DFT results

r2SCAN meta-GGA gives HfCu8In3 (R3m) a reflectivity at 450 nm of 59 %, a reflectivity at 550 nm of 65 %, a reflectivity at 633 nm of 70 % and a reflectivity at 650 nm of 70 %.
r2SCAN meta-GGA predicts that Mg2TiFeRh4 (P4/mmm) has a reflectivity at 450 nm of 57 %, a reflectivity at 550 nm of 56 %, a reflectivity at 633 nm of 55 % and a reflectivity at 650 nm of 55 %.
r2SCAN meta-GGA gives Y5Ir2Ge (I4/mcm) a reflectivity at 450 nm of 48 %, a reflectivity at 550 nm of 51 %, a reflectivity at 633 nm of 52 % and a reflectivity at 650 nm of 52 %.
r2SCAN meta-GGA gives FeCo4Ni4 (I4/mmm) a reflectivity at 450 nm of 63 %, a reflectivity at 550 nm of 63 %, a reflectivity at 633 nm of 65 % and a reflectivity at 650 nm of 66 %.
r2SCAN meta-GGA predicts that Y2Ta2GeSi (P4mm) has a reflectivity at 450 nm of 48 %, a reflectivity at 550 nm of 46 %, a reflectivity at 633 nm of 48 % and a reflectivity at 650 nm of 48 %.
r2SCAN meta-GGA predicts that Zr3Co2IrGa3 (P-62m) has a reflectivity at 450 nm of 53 %, a reflectivity at 550 nm of 56 %, a reflectivity at 633 nm of 54 % and a reflectivity at 650 nm of 54 %.
r2SCAN meta-GGA predicts that Sc4AsP2S (P2/m) has a reflectivity at 450 nm of 38 %, a reflectivity at 550 nm of 36 %, a reflectivity at 633 nm of 33 % and a reflectivity at 650 nm of 33 %.
r2SCAN meta-GGA predicts that SrAgIn3 (I4mm) has a reflectivity at 450 nm of 60 %, a reflectivity at 550 nm of 56 %, a reflectivity at 633 nm of 61 % and a reflectivity at 650 nm of 62 %.